| Formula | Space group | Method | Result |
|---|---|---|---|
| Na3CeY2S6 | C2/m | r2SCAN meta-GGA | theoretical E_g (direct) 0.80 eV |
| C12H12F3NO3S | P1 | r2SCAN+rVV10 | mean Bader atomic volume of carbon 8.9 Å^3; mean Bader atomic volume of hydrogen 6.2 Å^3; mean Bader atomic volume of oxygen 17.7 Å^3; mean Bader atomic volume of nitrogen 11.1 Å^3; mean Bader atomic volume of sulfur 5.7 Å^3; mean Bader atomic volume of fluorine 15.2 Å^3 |
| Bi3ScO6 | P2_1/c | r2SCAN meta-GGA | number of electrons in occupied 2p states per O atom 5.0; VBM-referenced center of mass of the occupied O 2p partial DOS -2.64 eV |
| YGaNpO6 | P-31c | r2SCAN meta-GGA | electron effective mass 13.00 m0 |